Calculated properties

F diffusion along the (11-21)[1-100] symmetric tilt grain boundary in hcp Ru was studied in r²SCAN (remark: this method missed its lab check), where its energy difference between substitutional F and the most stable state of F there equals 0.00 eV, its relative energy of the substitutional F–vacancy pair on Ru sites, referenced to the most stable F state there equals 0.93 eV and its relative energy of interstitial F, referenced to the most stable F state there equals 1.37 eV.